DFT-PBE gives tetragonal LaIrP in No. 109 a density of 9.64 g/cm³, an energy above competing phases of -50 meV/atom, a cohesive energy of 6.21 eV/atom and a states at Fermi level of 0.58 per eV per atom.